First-principles data

Sr3Pd2Ge4 in C2/m, No. 12 by PBEsol → formation energy per atom -0.71 eV atom⁻¹
ordered Sc2Te0.75Se0.25 in Amm2, No. 38 by r2SCAN+SOC (remark: doubtful: it includes the strain energy of another functional's geometry) → formation energy per atom -0.92 eV atom⁻¹
ordered CdSe0.5Te0.5 in Pmc21, No. 26 by r²SCAN → formation energy per atom -0.65 eV atom⁻¹
TaAu4 in I4/mmm by PBEsol → formation energy per atom -0.08 eV atom⁻¹
MoIr3 in P63/mmc by MACE-MPA-0 (machine-learned potential) → formation energy per atom -0.32 eV atom⁻¹
ScPtAg in P4/nmm, No. 129 by PBEsol → formation energy per atom -0.72 eV atom⁻¹
Al2Ga4Te3S3 in Cm, No. 8 by PET-OMat-S+D3(BJ) (machine-learned potential) → formation energy per atom -0.53 eV atom⁻¹
K3Na3BiSb in Cm, No. 8 by PET-OMat-S (machine-learned potential) → formation energy per atom -0.40 eV atom⁻¹
ZrCuAl in P-62m, No. 189 by r2SCAN+D3(BJ)-ATM → formation energy per atom -0.48 eV atom⁻¹
LaYSn2Sb2O12 in P31m, No. 157 by PBEsol → formation energy per atom -2.22 eV atom⁻¹
Cs2NbSeCl5 in I4mm, No. 107 by GAM → formation energy per atom -1.46 eV atom⁻¹
Sc9ZrIn2 in P4/mmm, No. 123 by PET-OMAD-S (machine-learned potential) → formation energy per atom -0.21 eV atom⁻¹
SbAsTe3 in C2/m, No. 12 by PET-OMAD-S (machine-learned potential) (remark: doubtful: it includes the strain energy of another functional's geometry) → formation energy per atom -0.05 eV atom⁻¹
Ag21Al2Sn in Immm by MACE-MPA-0 (machine-learned potential) → formation energy per atom -0.03 eV atom⁻¹
ZrTeSe in Cm, No. 8 by vdW-DF3-opt2 → formation energy per atom -1.05 eV atom⁻¹
Zr3NbTi2Ge4 in Amm2, No. 38 by WC (remark: doubtful: it includes the strain energy of another functional's geometry) → formation energy per atom -0.77 eV atom⁻¹
YIn2Sc3Pd6 in Immm, No. 71 by optPBE-vdW → formation energy per atom -0.82 eV atom⁻¹
ZrAg4 in Immm by HSE06 (remark: doubtful: it includes the strain energy of another functional's geometry) → formation energy per atom 0.01 eV atom⁻¹
InGa3TeSe2S in Pm by r²SCAN (remark: doubtful: it includes the strain energy of another functional's geometry) → formation energy per atom -0.61 eV atom⁻¹
Ir4Pt2Al3Co3 in I4/mmm, No. 139 by r²SCAN (remark: doubtful: it relaxed to a cell whose proportions differ from the given one's by over 8%) → formation energy per atom -0.49 eV atom⁻¹
CdSnSCl2 in Cmcm, No. 63 by LDA (remark: doubtful: it includes the strain energy of another functional's geometry) → formation energy per atom -0.98 eV atom⁻¹
ordered Ag8Si0.5Ge0.5 in C2/m, No. 12 by PET-OMat-S (machine-learned potential) → formation energy per atom 0.05 eV atom⁻¹
Y4N2STe2 in C2/m, No. 12 by PET-OMat-S+D3(BJ) (machine-learned potential) → formation energy per atom -1.82 eV atom⁻¹
Hf3GaN2 in P63/mmc, No. 194 by r²SCAN → formation energy per atom -1.43 eV atom⁻¹